Calculated properties

r2SCAN meta-GGA predicts that YbTcRhSi2 (I-4m2) has a V/N of 17 A^3/atom. HSE06 hybrid DFT gives Rb2GdYS4 (P-3m1) a computed E_g of 3.3 eV. r2SCAN meta-GGA predicts that C6H7AuN4 (P-1) has a r2SCAN gap without SOC of 3.92 eV. r2SCAN meta-GGA gives Ca3Pd9B2Bi (P-3m1) an absolute value of eQV_zz/h at the bismuth nucleus of 119 MHz and a highest pure quadrupole resonance frequency of bismuth of 19.9 MHz. r2SCAN+U predicts that CuZnP2O7 (P21/c) has an EFG tensor eigenvalue V_zz for Cu of -18.3 ×10²¹ V/m², an asymmetry parameter η of the Cu EFG tensor of 0.43, an absolute value of eQV_zz/h at the copper nucleus of 97.3 MHz, a highest pure quadrupole resonance frequency of copper of 50.1 MHz, an EFG tensor eigenvalue V_zz for Zn of 4.76 ×10²¹ V/m² and an asymmetry parameter η of the Zn EFG tensor of 0.28. r2SCAN+rVV10 predicts that SrAgSBr (R-3m) has an ab-plane hole mass of 2.6 m_e and a hole mass parallel to the c-axis of 3.0 m_e. r2SCAN meta-GGA gives Ni2Au (Fd-3m) a plasma frequency of 5.53 eV, a v_F,rms of 4.26 ×10⁵ m/s, a resistivity–mean free path product (ρλ) of 8.05 ×10⁻¹⁶ Ω m² and a spin polarization of the current of 21 %. r2SCAN+rVV10 gives K2CeCl8 (C2/m) an average QTAIM atomic volume of K of 21.3 Å^3, an average QTAIM atomic volume of Ce of 17.6 Å^3 and an average QTAIM atomic volume of Cl of 33.8 Å^3. r2SCAN meta-GGA gives CrMnRuGe (F-43m) a 11 component of the elastic stiffness tensor in Voigt notation of 211 GPa, a 12 component of the elastic stiffness tensor in Voigt notation of 140 GPa and a 44 component of the elastic stiffness tensor in Voigt notation of 121 GPa. r2SCAN shifted to the HSE06 gap gives TlVPS5 (C2/m) a static refractive index n(0) of 2.54, a clamped-ion dielectric permittivity ε(∞) of 6.44, an index of refraction at 589 nm of 2.71, an optical anisotropy Δn in the long-wavelength limit of 0.364, a birefringence Δn at 589 nm of 0.297 and a direct absorption onset at α = 1 μm⁻¹ of 1.48 eV. r2SCAN meta-GGA predicts that Y3Ag2Al9 (Immm) has an average Bader charge of Y of 1.53 e, an average Bader charge of Ag of -1.81 e and an average Bader charge of Al of -0.11 e. r2SCAN+rVV10 shifted to the HSE06 gap gives C26H28N6 (P-1) a static refractive index n(0) of 1.71, a clamped-ion dielectric permittivity ε(∞) of 2.93, an index of refraction at 589 nm of 1.75, an optical anisotropy Δn in the long-wavelength limit of 0.199, a birefringence Δn at 589 nm of 0.220 and an Abbe number (ν_d) of 29.